At the PBEsol+D3(BJ) level, a sheet of MgCdI4 in P2/m (2 layers) shows an electron affinity of 4.20 eV. At the r²SCAN level, the (001) surface of Sc4AsSe4 in I4/m (5.4 Å film) shows a surface energy of 0.42 J/m2. According to LDA, a neutral Va_Al center (site 4 of 4) in Al5Mn in P21/m (36-atom simulation cell, Al-rich chemical potentials) (remark: doubtful: it includes the strain energy of another functional's geometry) has a defect formation energy of 2.33 eV. At the BEEF-vdW level, the (110) surface of Ba2Pt3 in Cmce (9.7 Å film) shows a work function of 3.11 eV. At the rVV10 level, MoWS2Te2 in P2/m (remark: without LO-TO splitting) shows a top optical phonon of 386 cm-1. At the HSE level, the HgCdTe2(001) surface in Pnma (18.0 Å thick film) shows a computed smallest direct gap of 1.520 eV. According to GGA-PBEsol, a N_O center (next to 3 Ga) in Ga2ZnGeO6 in P-3m1 (1 in every 24 substituted) has a computed gap between filled and empty levels of 0.000 eV. At the r²SCAN level, the Zr2Hf(001) surface in Cmcm (5.1 Å thick film) shows a work function of 4.10 eV. At the GGA-PBEsol level, a (100) film of PtSi (platinum silicide) (~8 Å thick) shows a lattice constant a of 3.608 Å, a lattice constant b of 5.913 Å, a mean distance to the nearest neighbour of 2.385 Å and a height between the outermost atoms of 7.316 Å. According to r²SCAN, a neutral Va_Rh center in RhSrKH6 in F-43m (simulation box of 36 atoms) has a largest shift of a host atom of 2.202 Å. According to MS2, W2Cr3V3 in R-3m has a density of states within about 0.4 eV of the Fermi level of 0.798 states/eV per atom. At the r2SCAN+rVV10 level, a neutral Ge vacancy (site 6 of 6) in Sn2Ge6Se7Te in Pm (32-atom cell, from the pure elements) shows a defect formation energy of 1.41 eV. According to GGA-PBEsol, Sc2KCsTe4 in C2/m has a hole mass (harmonic mean over directions) of 0.319 m_e and an energy of mixing from CsScTe2 and KScTe2 in the P63/mmc structure of 8.802 meV/atom. According to r2SCAN+D3(BJ)-ATM, a neutral H_i center in Ag2Ba2SeTeF2 in P4mm (simulation box of 32 atoms) has a net spin moment of the cell of 1 μB and a largest spin moment on one atom of 0.352 μB. At the HSE level, a neutral Nb_V center (next to 8 V) in Mo2V5Nb in I4/mmm (simulation box of 32 atoms) shows a density of states within about 0.4 eV of the Fermi level of 1.059 states/eV per atom. At the HSE level, a (110) film of Pd2ScY (about 7 Å thick, with platinum in place of the outermost palladium) shows a density of states within about 0.2 eV of the Fermi level of 0.557 states/eV per atom.